- nickel copper carbide Ni2CuC2 [P-3m1]: r2SCAN energy of formation 0.11 eV/atom